compound  space group  system  method  mean atomic volume [A^3/atom]
Ag4Au2PtNi  No. 6  -1.5% biaxial strain in the (001) plane  CHGNet 0.3.0 (machine-learned potential)  16.6
Ca2RbCsAs2  No. 99  -  DFT (PBEsol)  35.1
Rh3YB2  No. 191  -  vdW-DF2  14.3
Ga5In3Sb5As3  No. 25  -  PET-MAD-S 1.6 (machine-learned potential)  28.7